Computed values

[DFT (PBE)] B₆HfTb₂ (P6/mmm) (remark: 4f moments left out): net magnetic moment μ = 0.0 Bohr magnetons per atom